Computed values

According to r2SCAN with HSE06 band edges, a V2C contact on c-BN (110) (remark: this method failed its lab check) has a Schottky barrier Φ_n of 2.60 eV and a Schottky barrier Φ_p of 3.18 eV.
According to r2SCAN+rVV10 with HSE06 band edges, a NbSb2 (001)/hexagonal GaN (11-20) stack (remark: this method failed a lab check: a barrier's change between two metals on one substrate) has a Schottky barrier Φ_n of 0.98 eV and a Schottky barrier Φ_p of 2.22 eV.
At the r2SCAN+rVV10 with HSE06 band edges level, 1L phosphorene supported on Tl (0001) (remark: this method failed a lab check: a barrier's change between two contacts, against spectra) shows a Schottky barrier Φ_n of 0.29 eV and a Schottky barrier Φ_p of 1.227 eV.
According to r2SCAN+rVV10 with HSE06 band edges, a Tc (0001)/AgScO2 (01-12) stack (remark: this method failed a lab check: a barrier's change between two metals on one substrate) has a Schottky barrier Φ_n of 1.10 eV and a Schottky barrier Φ_p of 2.42 eV.
According to r2SCAN with HSE06 band edges, an AuIn2 contact on GaN (0001) (remark: this method failed its lab check) has a Schottky barrier Φ_n of 0.54 eV and a Schottky barrier Φ_p of 2.61 eV.
According to r2SCAN with hybrid band edges, amorphous Al0.5Ti0.5O1.5N0.17 on 3C-SiC (remark: a learned potential made the glass; this method failed its lab check) has a ΔE_c (Al0.5Ti0.5O1.5N0.17 minus 3C-SiC) of 0.93 eV and a ΔE_v (barrier for holes from 3C-SiC into Al0.5Ti0.5O1.5N0.17) of 1.72 eV.
At the r2SCAN with HSE06 band edges level, a LaS contact on GaP (001) (remark: this method failed its lab check) shows a Schottky barrier Φ_n of 0.92 eV and a Schottky barrier Φ_p of 1.31 eV.
According to r2SCAN with HSE06 band edges, Ti2Cu3 on GaAs(001) (remark: this method failed its lab check) has a Schottky barrier Φ_n of 0.51 eV and a Schottky barrier Φ_p of 0.72 eV.
According to r2SCAN+rVV10 with HSE06 band edges, a Sb2Te (0001)/Rb2PbCl6 (111) stack (remark: this method failed a lab check: a barrier's change between two metals on one substrate) has a Schottky barrier Φ_n of 0.18 eV and a Schottky barrier Φ_p of 2.09 eV.
According to r2SCAN with HSE06 band edges, an YGa contact on BAs (110) (remark: this method failed its lab check) has a Schottky barrier Φ_n of 1.62 eV and a Schottky barrier Φ_p of 0.14 eV.
According to r2SCAN with HSE06 band edges, a Cu2Sb contact on SiGe (001) (remark: this method failed its lab check) has a Schottky barrier Φ_n of 0.75 eV and a Schottky barrier Φ_p of 0.29 eV.
At the r2SCAN with hybrid band edges level, the InAs–a-Zr0.8Hf0.2O2 interface (remark: a learned potential made the glass; this method failed its lab check) shows a ΔE_c (Zr0.8Hf0.2O2 minus InAs) of 2.753 eV and a ΔE_v (barrier for holes from InAs into Zr0.8Hf0.2O2) of 2.535 eV.
At the r2SCAN+rVV10 with HSE06 band edges level, rock salt-type NaF (001) with a Cu (111) overlayer shows a Schottky barrier Φ_n of 4.14 eV.
According to r2SCAN with HSE06 band edges, a MoIr contact on 4H-SiC (0001) (remark: this method failed its lab check) has a Schottky barrier Φ_n of 1.38 eV and a Schottky barrier Φ_p of 1.75 eV.
According to r2SCAN with HSE06 band edges, NbZn3 on 4H-SiC(000-1) (remark: this method failed its lab check) has a Schottky barrier Φ_n of 1.89 eV and a Schottky barrier Φ_p of 1.25 eV.
According to r2SCAN with hybrid band edges, amorphous Al0.8B0.2O1.5 on GaN (remark: a learned potential made the glass; this method failed a lab check: barrier for electrons) has a ΔE_c (Al0.8B0.2O1.5 minus GaN) of 3.154 eV.